Simulation summary

compound	space group	system	theory	result
MgSbO3	R3	-	AMSET without the carriers' screening of phonons (r²SCAN's bands fitted to HSE06's, with spin-orbit coupling)	POP share of the total electron scattering rate at 900 K (pure crystal) 98 %; ratio of the maximum n-type power factor along the best axis to the worst-axis power factor at the same carrier concentration (AMSET, 900 K) 2.5; peak n-type thermoelectric power factor S²σ at 900 K along the most favorable axis, from AMSET 3.0 μW/(cm K²); σ (AMSET, ne = 10¹⁹ cm⁻³, T = 900 K) 4 S/cm; AMSET-calculated mobility at 900 K for an electron concentration of 10¹⁹ cm⁻³ 2 cm² V⁻¹ s⁻¹
rhombohedral ScGa(BO3)2	R-3, No. 148	-	AMSET without the carriers' screening of phonons (r²SCAN's bands fitted to HSE06's, with spin-orbit coupling)	POP share of the total electron scattering rate at 900 K (pure crystal) 94 %; ratio of the maximum n-type power factor along the best axis to the worst-axis power factor at the same carrier concentration (AMSET, 900 K) 2.6; peak n-type thermoelectric power factor S²σ at 900 K along the most favorable axis, from AMSET 2.2 μW/(cm K²); σ (AMSET, ne = 10¹⁹ cm⁻³, T = 900 K) 0.00 S/cm; AMSET-calculated mobility at 900 K for an electron concentration of 10¹⁹ cm⁻³ 0.0 cm² V⁻¹ s⁻¹
trigonal Mg2ZnO3	P-3m1, No. 164	-	AMSET without the carriers' screening of phonons (r²SCAN's bands fitted to HSE06's, with spin-orbit coupling)	POP share of the total electron scattering rate at 900 K (pure crystal) 99 %; ratio of the maximum n-type power factor along the best axis to the worst-axis power factor at the same carrier concentration (AMSET, 900 K) 1.1; peak n-type thermoelectric power factor S²σ at 900 K along the most favorable axis, from AMSET 2.1 μW/(cm K²); σ (AMSET, ne = 10¹⁹ cm⁻³, T = 900 K) 17 S/cm; AMSET-calculated mobility at 900 K for an electron concentration of 10¹⁹ cm⁻³ 11 cm² V⁻¹ s⁻¹
Mg2TeSe	R3m	-	AMSET without the carriers' screening of phonons (r²SCAN's bands fitted to HSE06's, with spin-orbit coupling)	POP share of the total electron scattering rate at 900 K (pure crystal) 96 %; ratio of the maximum n-type power factor along the best axis to the worst-axis power factor at the same carrier concentration (AMSET, 900 K) 1.0; peak n-type thermoelectric power factor S²σ at 900 K along the most favorable axis, from AMSET 5.0 μW/(cm K²); σ (AMSET, ne = 10¹⁹ cm⁻³, T = 900 K) 50 S/cm; AMSET-calculated mobility at 900 K for an electron concentration of 10¹⁹ cm⁻³ 31 cm² V⁻¹ s⁻¹
tetragonal BiGa2S4	P4/nnc, No. 126	-	AMSET without the carriers' screening of phonons (r²SCAN's bands fitted to HSE06's, with spin-orbit coupling)	POP share of the total electron scattering rate at 900 K (pure crystal) 95 %; ratio of the maximum n-type power factor along the best axis to the worst-axis power factor at the same carrier concentration (AMSET, 900 K) 1.4; peak n-type thermoelectric power factor S²σ at 900 K along the most favorable axis, from AMSET 1.1 μW/(cm K²); σ (AMSET, ne = 10¹⁹ cm⁻³, T = 900 K) 1 S/cm; AMSET-calculated mobility at 900 K for an electron concentration of 10¹⁹ cm⁻³ 0.0 cm² V⁻¹ s⁻¹
monoclinic ZnTeO4	P2/c, No. 13	-	AMSET without the carriers' screening of phonons (r²SCAN's bands fitted to HSE06's, with spin-orbit coupling)	POP share of the total electron scattering rate at 900 K (pure crystal) 98 %; ratio of the maximum n-type power factor along the best axis to the worst-axis power factor at the same carrier concentration (AMSET, 900 K) 1.4; peak n-type thermoelectric power factor S²σ at 900 K along the most favorable axis, from AMSET 2.8 μW/(cm K²); σ (AMSET, ne = 10¹⁹ cm⁻³, T = 900 K) 22 S/cm; AMSET-calculated mobility at 900 K for an electron concentration of 10¹⁹ cm⁻³ 14 cm² V⁻¹ s⁻¹
rock-salt KH	-	-	AMSET without the carriers' screening of phonons (r²SCAN's bands fitted to HSE06's, with spin-orbit coupling)	POP share of the total electron scattering rate at 900 K (pure crystal) 96 %; ratio of the maximum n-type power factor along the best axis to the worst-axis power factor at the same carrier concentration (AMSET, 900 K) 1.0; peak n-type thermoelectric power factor S²σ at 900 K along the most favorable axis, from AMSET 7.3 μW/(cm K²); σ (AMSET, ne = 10¹⁹ cm⁻³, T = 900 K) 10 S/cm; AMSET-calculated mobility at 900 K for an electron concentration of 10¹⁹ cm⁻³ 6 cm² V⁻¹ s⁻¹
monoclinic GaSbS4	P2/m, No. 10	-	AMSET without the carriers' screening of phonons (r²SCAN's bands fitted to HSE06's, with spin-orbit coupling)	POP share of the total electron scattering rate at 900 K (pure crystal) 97 %; ratio of the maximum n-type power factor along the best axis to the worst-axis power factor at the same carrier concentration (AMSET, 900 K) 10.8; peak n-type thermoelectric power factor S²σ at 900 K along the most favorable axis, from AMSET 16.6 μW/(cm K²); σ (AMSET, ne = 10¹⁹ cm⁻³, T = 900 K) 24 S/cm; AMSET-calculated mobility at 900 K for an electron concentration of 10¹⁹ cm⁻³ 15 cm² V⁻¹ s⁻¹
orthorhombic SrV2O6	Pnma, No. 62	-	AMSET without the carriers' screening of phonons (r²SCAN's bands fitted to HSE06's, with spin-orbit coupling)	POP share of the total electron scattering rate at 900 K (pure crystal) 98 %; ratio of the maximum n-type power factor along the best axis to the worst-axis power factor at the same carrier concentration (AMSET, 900 K) 148.5; peak n-type thermoelectric power factor S²σ at 900 K along the most favorable axis, from AMSET 4.5 μW/(cm K²); σ (AMSET, ne = 10¹⁹ cm⁻³, T = 900 K) 0.00 S/cm; AMSET-calculated mobility at 900 K for an electron concentration of 10¹⁹ cm⁻³ 0.0 cm² V⁻¹ s⁻¹
Cu2InAlS4	I-4	-	AMSET without the carriers' screening of phonons (r²SCAN's bands fitted to HSE06's, with spin-orbit coupling)	POP share of the total electron scattering rate at 900 K (pure crystal) 93 %; ratio of the maximum n-type power factor along the best axis to the worst-axis power factor at the same carrier concentration (AMSET, 900 K) 1.2; peak n-type thermoelectric power factor S²σ at 900 K along the most favorable axis, from AMSET 6.7 μW/(cm K²); σ (AMSET, ne = 10¹⁹ cm⁻³, T = 900 K) 78 S/cm; AMSET-calculated mobility at 900 K for an electron concentration of 10¹⁹ cm⁻³ 49 cm² V⁻¹ s⁻¹
tetragonal ZnBeGe2N4	I-4, No. 82	-	AMSET without the carriers' screening of phonons (r²SCAN's bands fitted to HSE06's, with spin-orbit coupling)	POP share of the total electron scattering rate at 900 K (pure crystal) 97 %; ratio of the maximum n-type power factor along the best axis to the worst-axis power factor at the same carrier concentration (AMSET, 900 K) 1.0; peak n-type thermoelectric power factor S²σ at 900 K along the most favorable axis, from AMSET 5.0 μW/(cm K²); σ (AMSET, ne = 10¹⁹ cm⁻³, T = 900 K) 58 S/cm; AMSET-calculated mobility at 900 K for an electron concentration of 10¹⁹ cm⁻³ 36 cm² V⁻¹ s⁻¹
BaGa4O7	C2/c	-	AMSET without the carriers' screening of phonons (r²SCAN's bands fitted to HSE06's, with spin-orbit coupling)	POP share of the total electron scattering rate at 900 K (pure crystal) 99 %; ratio of the maximum n-type power factor along the best axis to the worst-axis power factor at the same carrier concentration (AMSET, 900 K) 1.0; peak n-type thermoelectric power factor S²σ at 900 K along the most favorable axis, from AMSET 1.9 μW/(cm K²); σ (AMSET, ne = 10¹⁹ cm⁻³, T = 900 K) 10 S/cm; AMSET-calculated mobility at 900 K for an electron concentration of 10¹⁹ cm⁻³ 6 cm² V⁻¹ s⁻¹
monoclinic YSc3S6	P21/m, No. 11	-	AMSET without the carriers' screening of phonons (r²SCAN's bands fitted to HSE06's, with spin-orbit coupling)	POP share of the total electron scattering rate at 900 K (pure crystal) 97 %; ratio of the maximum n-type power factor along the best axis to the worst-axis power factor at the same carrier concentration (AMSET, 900 K) 12.5; peak n-type thermoelectric power factor S²σ at 900 K along the most favorable axis, from AMSET 10.7 μW/(cm K²); σ (AMSET, ne = 10¹⁹ cm⁻³, T = 900 K) 9 S/cm; AMSET-calculated mobility at 900 K for an electron concentration of 10¹⁹ cm⁻³ 6 cm² V⁻¹ s⁻¹
stannite Cu2HgSiTe4	I-42m, No. 121	temperature: 900, bands: hse06, carriers: electrons, doping: 19	AMSET without the carriers' screening of phonons (r²SCAN's bands fitted to HSE06's, with spin-orbit coupling)	POP share of the total electron scattering rate at 900 K (pure crystal) 81 %; intrinsic electron–polar-phonon scattering rate at 900 K 51.9 per ps; σ (AMSET, ne = 10¹⁹ cm⁻³, T = 900 K) 186 S/cm; AMSET thermopower at n = 10¹⁹ cm⁻³ and T = 900 K -303 μV K⁻¹
orthorhombic InGa2N3	Cmc21, No. 36	-	AMSET without the carriers' screening of phonons (r²SCAN's bands fitted to HSE06's, with spin-orbit coupling)	POP share of the total electron scattering rate at 900 K (pure crystal) 96 %; ratio of the maximum n-type power factor along the best axis to the worst-axis power factor at the same carrier concentration (AMSET, 900 K) 1.1; peak n-type thermoelectric power factor S²σ at 900 K along the most favorable axis, from AMSET 5.5 μW/(cm K²); σ (AMSET, ne = 10¹⁹ cm⁻³, T = 900 K) 110 S/cm; AMSET-calculated mobility at 900 K for an electron concentration of 10¹⁹ cm⁻³ 69 cm² V⁻¹ s⁻¹
rhombohedral ZnAlAsS	R3m, No. 160	-	AMSET without the carriers' screening of phonons (r²SCAN's bands fitted to HSE06's, with spin-orbit coupling)	POP share of the total electron scattering rate at 900 K (pure crystal) 96 %; ratio of the maximum n-type power factor along the best axis to the worst-axis power factor at the same carrier concentration (AMSET, 900 K) 1.4; peak n-type thermoelectric power factor S²σ at 900 K along the most favorable axis, from AMSET 17.0 μW/(cm K²); σ (AMSET, ne = 10¹⁹ cm⁻³, T = 900 K) 84 S/cm; AMSET-calculated mobility at 900 K for an electron concentration of 10¹⁹ cm⁻³ 52 cm² V⁻¹ s⁻¹
Hf3GeO8	I-42m	-	AMSET without the carriers' screening of phonons (r²SCAN's bands fitted to HSE06's, with spin-orbit coupling)	POP share of the total electron scattering rate at 900 K (pure crystal) 87 %; ratio of the maximum n-type power factor along the best axis to the worst-axis power factor at the same carrier concentration (AMSET, 900 K) 1.4; peak n-type thermoelectric power factor S²σ at 900 K along the most favorable axis, from AMSET 4.3 μW/(cm K²); σ (AMSET, ne = 10¹⁹ cm⁻³, T = 900 K) 1 S/cm; AMSET-calculated mobility at 900 K for an electron concentration of 10¹⁹ cm⁻³ 1 cm² V⁻¹ s⁻¹
monoclinic W2SbAs3O12	Pm, No. 6	-	AMSET without the carriers' screening of phonons (r²SCAN's bands fitted to HSE06's, with spin-orbit coupling)	POP share of the total electron scattering rate at 900 K (pure crystal) 69 %; ratio of the maximum n-type power factor along the best axis to the worst-axis power factor at the same carrier concentration (AMSET, 900 K) 772.3; peak n-type thermoelectric power factor S²σ at 900 K along the most favorable axis, from AMSET 5.1 μW/(cm K²); σ (AMSET, ne = 10¹⁹ cm⁻³, T = 900 K) 4 S/cm; AMSET-calculated mobility at 900 K for an electron concentration of 10¹⁹ cm⁻³ 2 cm² V⁻¹ s⁻¹
tetragonal Cu2AlBS4	I-4, No. 82	-	AMSET without the carriers' screening of phonons (r²SCAN's bands fitted to HSE06's, with spin-orbit coupling)	POP share of the total electron scattering rate at 900 K (pure crystal) 94 %; ratio of the maximum n-type power factor along the best axis to the worst-axis power factor at the same carrier concentration (AMSET, 900 K) 1.7; peak n-type thermoelectric power factor S²σ at 900 K along the most favorable axis, from AMSET 32.6 μW/(cm K²); σ (AMSET, ne = 10¹⁹ cm⁻³, T = 900 K) 47 S/cm; AMSET-calculated mobility at 900 K for an electron concentration of 10¹⁹ cm⁻³ 29 cm² V⁻¹ s⁻¹
monoclinic RbZn(SO4)Cl	P21/c, No. 14	-	AMSET without the carriers' screening of phonons (r²SCAN's bands fitted to HSE06's, with spin-orbit coupling)	POP share of the total electron scattering rate at 900 K (pure crystal) 99 %; ratio of the maximum n-type power factor along the best axis to the worst-axis power factor at the same carrier concentration (AMSET, 900 K) 1.3; peak n-type thermoelectric power factor S²σ at 900 K along the most favorable axis, from AMSET 1.6 μW/(cm K²); σ (AMSET, ne = 10¹⁹ cm⁻³, T = 900 K) 5 S/cm; AMSET-calculated mobility at 900 K for an electron concentration of 10¹⁹ cm⁻³ 3 cm² V⁻¹ s⁻¹
nitratine (NaNO3)	R-3c	-	AMSET without the carriers' screening of phonons (r²SCAN's bands fitted to HSE06's, with spin-orbit coupling)	POP share of the total electron scattering rate at 900 K (pure crystal) 100 %; ratio of the maximum n-type power factor along the best axis to the worst-axis power factor at the same carrier concentration (AMSET, 900 K) 2.5; peak n-type thermoelectric power factor S²σ at 900 K along the most favorable axis, from AMSET 1.1 μW/(cm K²); σ (AMSET, ne = 10¹⁹ cm⁻³, T = 900 K) 0.00 S/cm; AMSET-calculated mobility at 900 K for an electron concentration of 10¹⁹ cm⁻³ 0.0 cm² V⁻¹ s⁻¹
monoclinic Cd2Zn2SeS3	C2, No. 5	-	AMSET without the carriers' screening of phonons (r²SCAN's bands fitted to HSE06's, with spin-orbit coupling)	POP share of the total electron scattering rate at 900 K (pure crystal) 95 %; ratio of the maximum n-type power factor along the best axis to the worst-axis power factor at the same carrier concentration (AMSET, 900 K) 1.0; peak n-type thermoelectric power factor S²σ at 900 K along the most favorable axis, from AMSET 4.5 μW/(cm K²); σ (AMSET, ne = 10¹⁹ cm⁻³, T = 900 K) 74 S/cm; AMSET-calculated mobility at 900 K for an electron concentration of 10¹⁹ cm⁻³ 46 cm² V⁻¹ s⁻¹
InAl2P3	Cc	-	AMSET without the carriers' screening of phonons (r²SCAN's bands fitted to HSE06's, with spin-orbit coupling)	POP share of the total electron scattering rate at 900 K (pure crystal) 90 %; ratio of the maximum n-type power factor along the best axis to the worst-axis power factor at the same carrier concentration (AMSET, 900 K) 1.4; peak n-type thermoelectric power factor S²σ at 900 K along the most favorable axis, from AMSET 34.0 μW/(cm K²); σ (AMSET, ne = 10¹⁹ cm⁻³, T = 900 K) 62 S/cm; AMSET-calculated mobility at 900 K for an electron concentration of 10¹⁹ cm⁻³ 39 cm² V⁻¹ s⁻¹
triclinic Bi3Mo2AsO12	P1, No. 1	-	AMSET without the carriers' screening of phonons (r²SCAN's bands fitted to HSE06's, with spin-orbit coupling)	POP share of the total electron scattering rate at 900 K (pure crystal) 87 %; ratio of the maximum n-type power factor along the best axis to the worst-axis power factor at the same carrier concentration (AMSET, 900 K) 11.1; peak n-type thermoelectric power factor S²σ at 900 K along the most favorable axis, from AMSET 4.4 μW/(cm K²); σ (AMSET, ne = 10¹⁹ cm⁻³, T = 900 K) 1 S/cm; AMSET-calculated mobility at 900 K for an electron concentration of 10¹⁹ cm⁻³ 1 cm² V⁻¹ s⁻¹